- glassy InGaZnO4, Zn atom (bonded to 4 O; 3.99 Å from the defect) at interstitial H (charge -1; as a hydroxyl; nearest metals Zn at 2.4 Å, Ga at 2.4 Å, Zn at 2.5 Å, In at 2.7 Å and In at 2.8 Å): HSE06 on r²SCAN geometries (remark: such values missed their lab check; a learned potential made the glass; metals trap two of the electrons, and in HSE06 such forms are almost never as stable as charge +1) ⁶⁷Zn quadrupolar coupling constant C_Q 12.0 MHz